c-CCH(O)CHCHCHCH/Mo(111) was studied in RPBE//rev-vdW-DF2 (remark: the same calculation in rev-vdW-DF2 missed its lab check), where its reaction energy to form it from the gases H2O, CH4 and H2 equals 7.13 eV.
CH3C(C)CH2* + O* -> CH3C(C)CH* + OH* on Ru (0001) was studied in optB88-vdW//rev-vdW-DF2 (remark: not checked against measurements), where its reaction energy E_rxn, non-interacting separate adsorbates equals 0.50 eV.